Calculated properties

formula	space group	case	functional	remark	surface energy [J/m²]
tetragonal Ge1 La1 Rh1	I4$_{1}$md	(110) face, t$_{film}$ = 7.6 Å	r²SCAN+SOC	doubtful: it includes the strain energy of another functional's geometry	1.17